{"formula": "the aqueous reaction HOOCCOOH + Zn(OH)(OGa(OH)2(H2O))(H2O)2 → Zn(OH)(OC(O)(C(O)(OH)))(H2O)2 + Ga(OH)3(H2O)", "case": "undissociated molecules at 1 mol/L in pure water, no explicit solvent", "xc": "LC-ωPBE-D3(BJ)/SMD//B3LYP-D4", "remark": "checked against only a few measurements", "change in Gibbs energy on reaction at 25 °C [kJ mol⁻¹]": -7.9}
{"formula": "aqueous reaction HF + H8O13Si8 (SMILES O[Si]12O[SiH]3O[SiH]4O[SiH]5O[SiH](O3)O[SiH](O[SiH](O5)O[SiH](O4)O1)O2) → H7FO12Si8 (SMILES F[Si]12O[SiH]3O[SiH]4O[SiH]5O[SiH](O3)O[SiH](O[SiH](O5)O[SiH](O4)O1)O2) + H2O", "case": "1 M in pure H2O, no dissociation, no explicit solvent waters", "xc": "LC-ωPBE-D3(BJ)/SMD//B3LYP-D4", "remark": "checked against only a few measurements; the continuum hydrates HF too weakly", "change in Gibbs energy on reaction at 25 °C [kJ mol⁻¹]": -26.3}
{"formula": "H₂O + GeF(SiH₃)₃ → GeF(OH)(SiH₃)₂ + SiH₄ (in water)", "case": "1 M in pure H2O, no dissociation, no explicit solvent waters", "xc": "ωB97M-V/C-PCM//B3LYP-D4", "remark": "checked against only a few measurements", "change in Gibbs energy on reaction at 25 °C [kJ mol⁻¹]": -26.7}
{"formula": "reaction of H₃PO₄ with SiCl(OH)₂(NHSiH₃) in aqueous solution to form SiH₃(NH₂) and SiCl(OH)₂(OP(O)(OH)₂)", "case": "1 M in pure H2O, no dissociation, no explicit solvent waters", "xc": "ωB97M-V/SMD//B3LYP-D4", "remark": "checked against only a few measurements", "change in Gibbs energy on reaction at 25 °C [kJ mol⁻¹]": -20.3, "electronic reaction energy [kJ mol⁻¹]": -23.3}
{"formula": "the aqueous reaction H2O2 + Si(OH)(GeH3)(SiH3)2 → H2O + Si(OH)(SiH3)2(OGeH3)", "case": "undissociated molecules at 1 mol/L in pure water, no explicit solvent", "xc": "LC-ωPBE-D3(BJ)/SMD//B3LYP-D4", "remark": "checked against only a few measurements", "change in Gibbs energy on reaction at 25 °C [kJ mol⁻¹]": -437.7}
{"formula": "reaction HF + In(OH)₂(NHIn(OH)₂(H₂O))(H₂O) → In(OH)₂(NH₂)(H₂O) + InF(OH)₂(H₂O) in water", "case": "1 M in pure H2O, no dissociation, no explicit solvent waters", "xc": "r²SCAN-D4/SMD//B3LYP-D4", "remark": "checked against only a few measurements; the continuum hydrates HF too weakly", "change in Gibbs energy on reaction at 25 °C [kJ mol⁻¹]": -46.2}
{"formula": "HF + GeCl₃(OGeH₃) → GeFCl₃ + GeH₃(OH) (in water)", "case": "1 M in pure H2O, no dissociation, no explicit solvent waters", "xc": "DLPNO-CCSD(T)/CBS//B3LYP-D4 plus ωB97M-V/SMD solvation", "remark": "checked against only a few measurements; the continuum hydrates HF too weakly", "change in Gibbs energy on reaction at 25 °C [kJ mol⁻¹]": 5.6}
{"formula": "the aqueous reaction H2O + GeF(OH)2(SiH3) → GeF(OH)3 + SiH4", "case": "undissociated molecules at 1 mol/L in pure water, no explicit solvent", "xc": "ωB97M-V/C-PCM//B3LYP-D4", "remark": "checked against only a few measurements", "change in Gibbs energy on reaction at 25 °C [kJ mol⁻¹]": -24.5}
{"formula": "CH₃C(O)OOH + Ge(OH)₂(GeH₃)₂ → CH₃COOH + Ge(OH)₂(GeH₃)(OGeH₃) (in water)", "case": "1 M in pure H2O, no dissociation, no explicit solvent waters", "xc": "LC-ωPBE-D3(BJ)/SMD//B3LYP-D4", "remark": "checked against only a few measurements", "change in Gibbs energy on reaction at 25 °C [kJ mol⁻¹]": -381.4}
{"formula": "aqueous reaction H2O + H10OSi5 (SMILES O[SiH]1[SiH2][SiH2][SiH2][SiH2]1) → SiH(OH)2(SiH2SiH2SiH2SiH3)", "case": "1 M in pure H2O, no dissociation, no explicit solvent waters", "xc": "DLPNO-CCSD(T)/CBS//B3LYP-D4 plus ωB97M-V/SMD solvation", "remark": "checked against only a few measurements", "change in Gibbs energy on reaction at 25 °C [kJ mol⁻¹]": -82.4}
{"formula": "aqueous exchange reaction with reactants H₃PO₄ + Zr(OH)₃(OSi(OH)₃) and products Zr(OH)₃(OP(O)(OH)₂) + Si(OH)₄", "case": "1 M in pure H2O, no dissociation, no explicit solvent waters", "xc": "r²SCAN-D4/SMD//B3LYP-D4", "remark": "checked against only a few measurements", "change in Gibbs energy on reaction at 25 °C [kJ mol⁻¹]": -11.8}
{"formula": "the aqueous reaction HF + Si(OH)(NH2)2(OSiH3) → SiF(OH)(NH2)2 + SiH3(OH)", "case": "undissociated molecules at 1 mol/L in pure water, no explicit solvent", "xc": "PBE0-D3(BJ)/SMD//B3LYP-D4", "remark": "checked against only a few measurements; the continuum hydrates HF too weakly", "change in Gibbs energy on reaction at 25 °C [kJ mol⁻¹]": -34.5}